DFT results

With SevenNet-0 (machine-learned potential), we obtain for a neutral missing Hf atom in Hf3ZrN (Pm-3m) (pure-element reservoirs, 35-atom supercell) a formation energy of 2.96 eV.
With AM05, we obtain for a neutral missing As atom (site 4 of 4) in In5AlAs6 (R3) (pure-element reservoirs, 48-atom supercell) (remark: doubtful: it includes the strain energy of another functional's geometry) a formation energy of 2.43 eV.